First-principles data

GeTi2O6 (C222)
functional: GGA-PBEsol
remark: doubtful
harmonic mean of the directional hole effective masses: 2.286 m_e

PbSrTi2O6 (P4/mmm), 5 GPa
functional: revPBE
harmonic mean of the directional hole effective masses: 0.508 m_e

ordered Sn0.5Si0.5O2 (P2), +1.5% strain applied along the [100] axis
functional: GGA-PBEsol
remark: doubtful
harmonic mean of the directional hole effective masses: 5.567 m_e

Ba2OFCl (Cmme)
functional: MS2
remark: doubtful
harmonic mean of the directional hole effective masses: 3.060 m_e

KThCuS3 (Cmcm)
functional: r²SCAN
remark: doubtful
harmonic mean of the directional hole effective masses: 1.089 m_e

Y6GaAlN8 (C2/m)
functional: r²SCAN
harmonic mean of the directional hole effective masses: 0.476 m_e

ScAl3O6 (P-3m1), 4 GPa
functional: GGA-PBE
harmonic mean of the directional hole effective masses: 0.819 m_e

CsLiSnN2 (P-4m2), -0.5% biaxial strain in the (001) plane
functional: r²SCAN
remark: doubtful
harmonic mean of the directional hole effective masses: 1.600 m_e

ordered Ta0.5Nb0.5SeSI2, two-dimensional (2D) nanosheet, uniaxial strain of +0.75% in the sheet plane, transverse to the shortest primitive vector
functional: GGA-PBEsol
remark: doubtful
harmonic mean of the directional hole effective masses: 1.473 m_e

ferroelectric LiNbO3 (R3c)
functional: GGA-PBEsol
harmonic mean of the directional hole effective masses: 1.887 m_e

gray Se, +3% equibiaxial strain in (0001)
functional: rVV10
harmonic mean of the directional hole effective masses: 0.345 m_e
strain energy per atom: 4.202 meV atom⁻¹
average in-plane stress (tensile positive): 0.786 GPa
measured: unstrained Se (trigonal, P3121): hole mass = 1.4 m_e (density-of-states)

ordered GeS0.25Se0.5Te0.25 (Pm), +4.5% strain applied along the [001] axis
functional: LDA
remark: doubtful
harmonic mean of the directional hole effective masses: 0.651 m_e

AlSb (F-43m)
functional: r²SCAN+rVV10
harmonic mean of the directional hole effective masses: 0.200 m_e
measured: hole mass = 0.4 m_e (mean value)

ordered In0.125Ga0.625Al0.25Se (P3m1), +3% equibiaxial strain in (0001)
functional: PBE+D3(BJ)
harmonic mean of the directional hole effective masses: 0.145 m_e
strain energy per atom: 13.72 meV atom⁻¹
average in-plane stress (tensile positive): 2.813 GPa

BaSrTi2O6 (Pm), -1.2% biaxial strain in the (001) plane
functional: GGA-PBE
remark: doubtful
harmonic mean of the directional hole effective masses: 1.317 m_e

Ga2AlAs3 (P3m1), +1.2% equibiaxial strain in (0001)
functional: GLLB-SC
harmonic mean of the directional hole effective masses: 0.186 m_e

CdZn2In2O6 (R3m)
functional: GGA-PBEsol
remark: doubtful
harmonic mean of the directional hole effective masses: 0.930 m_e

GaAl2N3 (P3m1), +1% equibiaxial strain in (0001)
functional: optB88-vdW
harmonic mean of the directional hole effective masses: 0.753 m_e

Ga2AlAs2Sb (P3m1)
functional: mBJ
harmonic mean of the directional hole effective masses: 0.185 m_e

InGa3Al2N6 (Cm)
functional: GGA-PBE
harmonic mean of the directional hole effective masses: 0.634 m_e

Zr2PtNiSn2 (R3m)
functional: GGA-PBEsol
harmonic mean of the directional hole effective masses: 0.593 m_e

ordered Mg0.125Cd0.375Zn0.5O (Pm), +1.5% strain applied along the [001] axis
functional: GGA-PBE
harmonic mean of the directional hole effective masses: 0.334 m_e

ordered Sn0.5Ge0.5Se2 (I-4), +1.5% equibiaxial strain in (001)
functional: MS2
harmonic mean of the directional hole effective masses: 0.542 m_e
strain energy per atom: 0.317 meV atom⁻¹
average in-plane stress (tensile positive): 0.146 GPa

InSc3O6 (R-3)
functional: GGA-PBE
remark: doubtful
harmonic mean of the directional hole effective masses: 1.661 m_e